compound & symmetry & theory & remark & result & observed \\
\hline
cubic Pt(110)/orthorhombic Ag$_{2}$SO$_{4}$(111), coincidence cell 4 & - & r²SCAN+rVV10 & - & shortest distance across 2.16 Å; interface dipole 0.122 eV & - \\
cubic Nb(110)/cubic YN(100) & - & r²SCAN+rVV10 & this method failed a lab check: work of separation & work of separation 2.05 J/m² & - \\
cubic Al(110)/hexagonal NbAu$_{2}$(11-20), coincidence cell 2 & - & r²SCAN+rVV10 & - & work of separation 2.91 J/m²; shortest distance across 2.55 Å; contact potential -1.04 eV & - \\
cubic Pt(100)/trigonal Hf$_{2}$N$_{2}$S(01-11), coincidence cell 3 & - & r²SCAN+rVV10 & this method failed a lab check: work of separation & work of separation 2.45 J/m² & - \\
SrZr0.25Sn0.75O3/Ba0.5Ca0.5Hf0.75Ge0.25O3 on Ba0.5Ca0.5Hf0.75Ge0.25O3(001) & - & a dielectric-dependent hybrid with spin–orbit coupling & this method failed a lab check: barrier for electrons & electron barrier from the first layer into the second 0.911 eV & - \\
GaSe(0001) [P6$_{3}$/mmc]/cubic AlP(111)A heterostructure & - & r²SCAN+rVV10 with HSE06 band edges & - & valence offset (film less substrate) -0.755 eV; conduction offset (film less substrate) -1.23 eV & - \\
Fm-3m HfO2(110) on P3221 SiO2(10-10) & - & r²SCAN+rVV10 with HSE06 band edges & - & valence offset (film less substrate) 0.344 eV; conduction offset (film less substrate) -2.09 eV & - \\
P-1 Nb2Se9(001) on F-43m InP(100) & - & r²SCAN+rVV10 with HSE06 band edges & - & valence offset (film less substrate) -0.0189 eV; conduction offset (film less substrate) 0.0873 eV & - \\
cubic ScPt(110)/tetragonal ScPO$_{4}$(110) interface & - & r²SCAN+rVV10 with HSE06 band edges & this method failed a lab check: a barrier's change between two metals on one substrate & electron barrier 1.47 eV; hole barrier 5.24 eV & - \\
Fm-3m DyH2(110) on Fm-3m Au(110), fit 4 & - & r²SCAN+rVV10 & - & work of separation 2.19 J/m²; shortest distance across 2.71 Å; contact potential -3.28 eV & - \\
Ti$_{3}$VC$_{4}$ & R-3m, no. 166 & r2SCAN meta-GGA & - & volume 9.8 Å³ per atom & - \\
α-moly disilicide & - & r2SCAN meta-GGA & - & formation energy -0.47 eV per atom & formation enthalpy -131.8 kJ/mol, or -0.4553 eV/atom (tetragonal, 298 K) \\
Al$_{0.625}$In$_{0.375}$Sb/Ga$_{0.125}$In$_{0.875}$Sb interface on a (001) InAs$_{0.1875}$Sb$_{0.8125}$ substrate & - & HSE06 with spin–orbit coupling & - & electron barrier from the first layer into the second -0.702 eV; hole barrier from the first layer into the second -0.203 eV; calculated first layer's gap 0.966 eV; calculated second layer's gap 0.0600 eV & - \\
cubic TbMg(100)/hexagonal ZnS(10-10) [4H polytype] & - & r²SCAN+rVV10 & this method failed a lab check: work of separation & work of separation 2.12 J/m² & - \\
rhombohedral LaCuO$_{2}$(11-20)/TiO$_{2}$(100) [P4$_{2}$/mnm] heterostructure & - & r²SCAN+rVV10 with HSE06 band edges & - & valence offset (film less substrate) 2.16 eV; conduction offset (film less substrate) 2.60 eV & - \\
hexagonal InGaO$_{3}$(10-10)/rhombohedral NaYS$_{2}$(0001) heterostructure & - & r²SCAN+rVV10 with HSE06 band edges & - & valence offset (film less substrate) -1.73 eV; conduction offset (film less substrate) -1.62 eV & - \\